{"compound": "tetragonal WO3", "space_group": "P4/ncc", "method": "r2SCAN", "bulk modulus (K) [GPa]": 76, "experiment": "WO3 (P21/c): bulk modulus 27 GPa"}
{"compound": "RuAg2F6", "space_group": "C2/m", "method": "r2SCAN", "E_f [eV atom⁻¹]": -1.7}
{"compound": "YFeIrO6", "space_group": "P-31c", "method": "HSE06", "high-frequency dielectric constant ε_∞": 8.40, "n": 2.90, "optical birefringence": 0.079, "reflectance in the transparent region below the gap": 0.237, "electronic contribution to the polarizability [Å³ per formula unit]": 17.7}
{"compound": "C20H12FeN8Pt", "space_group": "P-1", "system": "holes in the valence band", "method": "r²SCAN+SOC", "thermoelectric power at 600 K and a carrier density of 1e+18 cm⁻³ [μV/K]": 736, "thermoelectric power at 600 K and a carrier density of 1e+19 cm⁻³ [μV/K]": 537, "thermoelectric power at 600 K and a carrier density of 1e+20 cm⁻³ [μV/K]": 341, "thermoelectric power at 600 K and a carrier density of 1e+21 cm⁻³ [μV/K]": 158}
{"compound": "ScAgBaSe2S", "space_group": "Cmcm", "method": "r²SCAN+SOC", "undoped Seebeck coefficient α at 600 K (scattering rate ∝ DOS) [μV/K]": 362, "undoped Seebeck coefficient α at 900 K (scattering rate ∝ DOS) [μV/K]": 192}
{"compound": "Li5NbO5", "space_group": "C2/m", "system": "electrons", "method": "r²SCAN+SOC", "thermoelectric power at 300 K and a carrier density of 1e+18 cm⁻³ [μV/K]": -622, "thermoelectric power at 300 K and a carrier density of 1e+19 cm⁻³ [μV/K]": -425, "thermoelectric power at 300 K and a carrier density of 1e+20 cm⁻³ [μV/K]": -241, "thermoelectric power at 300 K and a carrier density of 1e+21 cm⁻³ [μV/K]": -96}
{"compound": "Si", "space_group": "I-43m", "method": "r2SCAN", "largest squared electromechanical coupling factor for thickness-shear vibration [%]": 0.0, "maximum e_31,f [C m⁻²]": 0.00, "largest piezoelectric energy harvesting (PEH) figure of merit [GPa]": 0}
{"compound": "orthorhombic perovskite lanthanum indium oxide", "method": "r2SCAN", "La RMS displacement per axis at 298 K [Å]": 0.076, "In RMS displacement per axis at 298 K [Å]": 0.064, "O RMS displacement per axis at 298 K [Å]": 0.091}